Calculations on the gas-phase oxidative addition Ir(acac)(cod) + HI → IrH(acac)(cod)I (acac: acetylacetonate, cod: 1,5-cyclooctadiene) with ωB97M-V//ωB97X-D3(BJ) (remark: this method missed its lab check on transition metals' reaction enthalpies) yield a ΔH$_{rxn}$ at 298 K of -90.7 kJ mol⁻¹, a ΔG of reaction at 100 °C and 1 bar of -32.2 kJ mol⁻¹, a ΔG of reaction at 200 °C and 1 bar of -16.0 kJ mol⁻¹, a ΔG of reaction at 300 °C and 1 bar of 0.2 kJ mol⁻¹ and a ΔG of reaction at 400 °C and 1 bar of 16.4 kJ mol⁻¹.

Calculations on the gas-phase reaction GeH4 + H2O → GeH3(OH) + H2 with ωB97M(2)//PBE0-D3(BJ) (remark: not checked against measurements) yield an enthalpy of reaction at 298 K of -2.8 kJ mol⁻¹.

Calculations on the gas-phase reaction Ir(hfac)(CO)2 + H2 → IrH(CO)2 + Hhfac (hfac: hexafluoroacetylacetonato) with r2SCAN-D4//PBE0-D3(BJ) (remark: not checked against measurements) yield an enthalpy of reaction at 298 K of 194.5 kJ mol⁻¹.

Calculations on the gas-phase reaction SiH2Br2 + H2O → SiH2Br(OH) + HBr with ωB97M(2)//PBE0-D3(BJ) yield an enthalpy of reaction at 298 K of -10.7 kJ mol⁻¹.

With r2SCAN-D4//ωB97X-D3(BJ), we obtain for the gas-phase insertion Nb(CH3)3Cl2 + SiH2 → Nb(SiH2Cl)(CH3)3Cl (remark: the same calculation in ωB97M-V missed its lab check on transition metals' reaction enthalpies; the bond is only partly broken in the product) a ΔH$_{rxn}$ at 298 K of -180.6 kJ mol⁻¹.

With PBE0-D3(BJ), we obtain for the gas-phase reaction Co(acac)(CO)2 + H2 → CoH(CO)2 + Hacac (acac: acetylacetonato) (remark: not checked against measurements; a ground state's spin is unsure) an enthalpy of reaction at 298 K of 157.1 kJ mol⁻¹ and a molar reaction entropy Δ_rS_m at 298 K and 1 bar of 75 J/(mol K).

Calculations on the gas-phase reaction Sc(Me-amd)3 → Sc(Me-amd)2 + Me-amd (Me-amd: N,N'-dimethylacetamidinate) with r2SCAN-D4//PBE0-D3(BJ) (remark: not checked against measurements) yield an enthalpy of reaction at 298 K of 430.5 kJ mol⁻¹.

With ωB97M(2)//PBE0-D3(BJ), we obtain for the gas-phase reaction CoH(PF3)4 → CoH(PF3)3 + PF3 (remark: the same calculation in ωB97M-V missed its lab check) an enthalpy of reaction at 298 K of 238.1 kJ mol⁻¹.

With optB88-vdW//PBE0-D3(BJ), we obtain for the gas-phase reaction CH3CH(CH3)NCCH2 → CH3CHCH2 + CH2CNH (remark: not checked against measurements) an enthalpy of reaction at 298 K of 80.2 kJ mol⁻¹.

With PW6B95-D3(BJ)//ωB97X-D3(BJ), we obtain for the gas-phase insertion SiH(N(CH3)2)3 + SiH2 → CH3N(CH3)Si(N(CH3)2)(SiH3)N(CH3)CH3 a ΔH$_{rxn}$ at 298 K of -227.4 kJ mol⁻¹.

With CCSD(T)//PBE0-D3(BJ), we obtain for the gas-phase reaction BH2Et → BH3 + C2H4 (remark: not checked against measurements) an enthalpy of reaction at 298 K of 133.4 kJ mol⁻¹.

Calculations on the gas-phase reaction Al(CH3)BrCl → AlBrCl + CH3 with ωB97M-V//PBE0-D3(BJ) (remark: not checked against measurements) yield an enthalpy of reaction at 298 K of 354.7 kJ mol⁻¹.